First-principles data

At the ωB97M-V//ωB97X-D3(BJ) level, the gas-phase abstraction Ti(CH3CH(CH3)O)4 + CH3 → Ti(CH3CH(CH3)O)3(CH3C(CH3)O) + CH4 (remark: this method missed its lab check on transition metals' reaction enthalpies) shows a 298 K reaction enthalpy of -63.1 kJ/mol, a reaction Gibbs energy ΔrG at 100 °C and 1 bar of -63.7 kJ/mol, a reaction Gibbs energy ΔrG at 200 °C and 1 bar of -64.0 kJ/mol, a reaction Gibbs energy ΔrG at 300 °C and 1 bar of -64.3 kJ/mol and a reaction Gibbs energy ΔrG at 400 °C and 1 bar of -64.6 kJ/mol. According to ωB97M-V//ωB97X-D3(BJ), the gas-phase abstraction Ti(CH3)2Cp2 + Cl → Ti(CH2)(CH3)Cp2 + HCl (remark: this method missed its lab check on transition metals' reaction enthalpies) has a 298 K reaction enthalpy of -26.6 kJ/mol, a reaction Gibbs energy ΔrG at 100 °C and 1 bar of -37.8 kJ/mol, a reaction Gibbs energy ΔrG at 200 °C and 1 bar of -40.9 kJ/mol, a reaction Gibbs energy ΔrG at 300 °C and 1 bar of -44.2 kJ/mol and a reaction Gibbs energy ΔrG at 400 °C and 1 bar of -47.4 kJ/mol. At the ωB97M-V//ωB97X-D3(BJ) level, the protolytic cleavage of a ligand from Co(CH2CHCH2)(CO)3 by CH3CH(CH3)OH yielding Co(CH3CH(CH3)O)(CO)3 and CH3CHCH2 in the gas phase (remark: this method missed its lab check on transition metals' reaction enthalpies) shows a 298 K reaction enthalpy of 19.1 kJ/mol, a reaction Gibbs energy ΔrG at 100 °C and 1 bar of 3.5 kJ/mol, a reaction Gibbs energy ΔrG at 200 °C and 1 bar of 0.3 kJ/mol, a reaction Gibbs energy ΔrG at 300 °C and 1 bar of -2.8 kJ/mol and a reaction Gibbs energy ΔrG at 400 °C and 1 bar of -5.7 kJ/mol. According to ωB97M-V//ωB97X-D3(BJ), the gas-phase ligand exchange Co(acac)2 + Si2H6 → CoH(acac) + CH3C(O)CHC(CH3)OSiH2SiH3 (acac: acetylacetonate) (remark: not checked against measurements) has a 298 K reaction enthalpy of 152.0 kJ/mol, a reaction Gibbs energy ΔrG at 100 °C and 1 bar of 137.0 kJ/mol, a reaction Gibbs energy ΔrG at 200 °C and 1 bar of 132.6 kJ/mol, a reaction Gibbs energy ΔrG at 300 °C and 1 bar of 128.0 kJ/mol and a reaction Gibbs energy ΔrG at 400 °C and 1 bar of 123.4 kJ/mol. At the PBE0-D3(BJ)//ωB97X-D3(BJ) level, the gas-phase conversion of WO(OH)F3 to WO(OH)2F2 via protonolysis by H2O with release of HF (remark: the same calculation in ωB97M-V missed its lab check on transition metals' reaction enthalpies) shows a 298 K reaction enthalpy of 24.0 kJ/mol. According to PW6B95-D3(BJ)//ωB97X-D3(BJ), the gas-phase reaction CoCp2 + Si(OCH3)(OSiH3)3 → Co(CH3O)Cp + Si(OSiH3)3(cyclo[CHCHCHCHCH]) (second reactant: a molecular model of a methoxy group; surface modeled: silica) (remark: not checked against measurements) has a 298 K reaction enthalpy of 182.4 kJ/mol. At the PW6B95-D3(BJ)//ωB97X-D3(BJ) level, the gas-phase reaction Ru(dmpd)2 + C6H5OH → Ru(OC6H5)(dmpd) + Hdmpd (second reactant: a molecular model of a phenolic hydroxyl; surface modeled: an oxidised carbon mask, or a resist; Hdmpd: 2,4-dimethyl-1,3-pentadiene, dmpd: 2,4-dimethylpentadienyl) (remark: not checked against measurements) shows a 298 K reaction enthalpy of 120.7 kJ/mol. At the ωB97M-V//ωB97X-D3(BJ) level, the gas-phase conversion of W(NH2)F5 to W(NH2)2F4 via protonolysis by NH3 with release of HF (remark: this method missed its lab check on transition metals' reaction enthalpies) shows a 298 K reaction enthalpy of 42.0 kJ/mol, a reaction Gibbs energy ΔrG at 100 °C and 1 bar of 45.4 kJ/mol, a reaction Gibbs energy ΔrG at 200 °C and 1 bar of 46.0 kJ/mol, a reaction Gibbs energy ΔrG at 300 °C and 1 bar of 46.3 kJ/mol and a reaction Gibbs energy ΔrG at 400 °C and 1 bar of 46.5 kJ/mol. At the r2SCAN-D4//ωB97X-D3(BJ) level, the gas-phase conversion of In(CH3)F2 to InF3 via protonolysis by HF with release of CH4 shows a 298 K reaction enthalpy of -37.2 kJ/mol. At the r2SCAN-D4//ωB97X-D3(BJ) level, the ligand-exchange pathway from Ti(CH3)Cl3 + Al(C2H5)3 to Ti(C2H5)(CH3)Cl2 + Al(C2H5)2Cl in the gas phase (remark: not checked against measurements) shows a 298 K reaction enthalpy of -4.8 kJ/mol. According to PW6B95-D3(BJ)//ωB97X-D3(BJ), the gas-phase silylation SiH2I2 + SiHCl3 → SiHI2SiCl3 + H2 (remark: not checked against measurements) has a 298 K reaction enthalpy of -1.0 kJ/mol. At the r2SCAN-D4//ωB97X-D3(BJ) level, the ligand-exchange pathway from W(CH3)6 + Zn(C2H5)2 to W(C2H5)(CH3)5 + Zn(C2H5)(CH3) in the gas phase (remark: not checked against measurements) shows a 298 K reaction enthalpy of -15.1 kJ/mol. According to PW6B95-D3(BJ)//ωB97X-D3(BJ), the gas-phase conversion of Hf(OH)F3 to Hf(OH)2F2 via protonolysis by H2O with release of HF (remark: the same calculation in ωB97M-V missed its lab check on transition metals' reaction enthalpies) has a 298 K reaction enthalpy of 45.0 kJ/mol. According to PBE0-D3(BJ)//ωB97X-D3(BJ), the gas-phase ligand exchange ScCp2Cl + Al(CH3)3 → Sc(CH3)Cp2 + Al(CH3)2Cl (remark: not checked against measurements) has a 298 K reaction enthalpy of 64.4 kJ/mol. According to PW6B95-D3(BJ)//ωB97X-D3(BJ), the gas-phase abstraction Ru(cymene)(tmm) + CH3 → Ru(cyclo[C(CH(CH3)2)CHCHC(CH2)CHCH])(tmm) + CH4 (cymene: p-cymene, tmm: trimethylenemethane) (remark: the same calculation in ωB97M-V missed its lab check on transition metals' reaction enthalpies) has a 298 K reaction enthalpy of -66.5 kJ/mol. According to r2SCAN-D4//ωB97X-D3(BJ), the gas-phase protolysis RhCl3 + (CH3)2NNH2 → Rh(CH3N(CH3)NH)Cl2 + HCl (remark: the same calculation in ωB97M-V missed its lab check on transition metals' reaction enthalpies; a ground state's spin is unsure) has a 298 K reaction enthalpy of -111.1 kJ/mol.